Computed values

- Sc2Ti2N3 in P-1, C substituting for N (next to 4 Sc and 2 Ti), 1 in 15: DFT-PBEsol DOS within ~0.4 eV of EF 0.413 states/eV per atom
- niobium tungsten chromium carbide Nb2WCrC2 in P4mm, neutral Nb on the W site (Nb_{W}), simulation box of 24 atoms: DFT-r2SCAN DOS within ~0.4 eV of EF 0.469 states/eV per atom
- Ti-Pd-Zn compound TiPd2Zn in I4/mmm: mBEEF (remark: doubtful: the average over energy may be far from the value at the Fermi level itself, and can even change the other way) DOS within ~0.4 eV of EF 0.656 states/eV per atom
- Hf3Te2 in I4/mmm, Na substituting for Hf (13-fold site), 1 in 15: rVV10 DOS within ~0.4 eV of EF 0.574 states/eV per atom